Computed values

AgBS2 [R3c, rhombohedral], V_S, 18b site (0.04, 0.25, 0.64) / r2SCAN with HSE06 band edges / no-phonon line energy for hole trapping by the defect in charge state -1: 2.47 eV / lattice relaxation energy for hole capture by the -1 charge state: 0.27 eV / mean energy of the phonons coupled to hole capture by a centre of charge -1: 53 meV / classical hole capture barrier (q = -1): 4.48 eV / luminescence band maximum for radiative capture of a hole by the defect with charge -1: 2.20 eV / FWHM at 300 K of the luminescence from hole capture by a centre of charge -1: 0.32 eV
P2SbSe6Tl [P21, monoclinic], V_Se, Wyck. 2a, frac. coords. 0.09 0.7 0.23 / r2SCAN+rVV10 with HSE06 band edges (remark: further charges may be stable) / zero-phonon line (ZPL) for electron capture at q = +1: 1.83 eV / relaxation energy for electron capture in charge state +1: 0.48 eV / mean phonon energy ħω for electron capture at q = +1: 31 meV / Huang–Rhys factor (lower bound) for electron capture in the +1 charge state: 15.5 / classical energy barrier to non-radiative electron capture by the defect in charge state +1: 0.96 eV / PL peak position for radiative electron capture by the +1 charge state: 1.35 eV
BBrO3Pb2 [P321, trigonal], Bi_Pb / r2SCAN with HSE06 band edges (remark: further charges may be stable) / no-phonon line energy for hole trapping by the defect in charge state -1: 3.15 eV / lattice relaxation energy for hole capture by the -1 charge state: 0.99 eV / mean energy of the phonons coupled to hole capture by a centre of charge -1: 32 meV / classical hole capture barrier (q = -1): 1.18 eV / luminescence band maximum for radiative capture of a hole by the defect with charge -1: 2.16 eV / FWHM at 300 K of the luminescence from hole capture by a centre of charge -1: 0.57 eV
yttrium molybdate [Pba2, orthorhombic], Cl_O, 4c (0.18, 0.37, 0.64) / r2SCAN with HSE06 band edges / no-phonon line energy for hole trapping by the defect in charge state 0: 4.06 eV / lattice relaxation energy for hole capture by the 0 charge state: 1.22 eV / mean energy of the phonons coupled to hole capture by a centre of charge 0: 74 meV / classical hole capture barrier (q = 0): 1.66 eV / luminescence band maximum for radiative capture of a hole by the defect with charge 0: 2.85 eV / FWHM at 300 K of the luminescence from hole capture by a centre of charge 0: 0.75 eV
trigonal potassium germanium fluoride, Ge_i / r2SCAN with HSE06 band edges / no-phonon line energy for hole trapping by the defect in charge state 0: 4.73 eV / lattice relaxation energy for hole capture by the 0 charge state: 1.73 eV / mean energy of the phonons coupled to hole capture by a centre of charge 0: 44 meV / lower limit of the Huang-Rhys parameter for hole capture at q = 0: 38.8 / classical hole capture barrier (q = 0): 1.31 eV / luminescence band maximum for radiative capture of a hole by the defect with charge 0: 3.00 eV
AlGaO3 [R32, rhombohedral], V_Ga / HSE06 hybrid DFT (remark: further charges may be stable) / zero-phonon line (ZPL) for electron capture at q = -2: 3.95 eV / relaxation energy for electron capture in charge state -2: 1.43 eV / mean phonon energy ħω for electron capture at q = -2: 73 meV / Huang–Rhys factor (lower bound) for electron capture in the -2 charge state: 19.7 / classical energy barrier to non-radiative electron capture by the defect in charge state -2: 1.11 eV / PL peak position for radiative electron capture by the -2 charge state: 2.52 eV
AgCsO [I4/mmm, tetragonal], F_O / r2SCAN+rVV10 with HSE06 band edges / no-phonon line energy for hole trapping by the defect in charge state 0: 1.81 eV / lattice relaxation energy for hole capture by the 0 charge state: 0.82 eV / mean energy of the phonons coupled to hole capture by a centre of charge 0: 29 meV / lower limit of the Huang-Rhys parameter for hole capture at q = 0: 28.0 / classical hole capture barrier (q = 0): 0.30 eV / luminescence band maximum for radiative capture of a hole by the defect with charge 0: 0.99 eV
distrontium divanadate [C2/m, monoclinic], La_Sr / r2SCAN with HSE06 band edges / no-phonon line energy for hole trapping by the defect in charge state 0: 4.03 eV / lattice relaxation energy for hole capture by the 0 charge state: 0.37 eV / luminescence band maximum for radiative capture of a hole by the defect with charge 0: 3.66 eV / FWHM at 300 K of the luminescence from hole capture by a centre of charge 0: 0.33 eV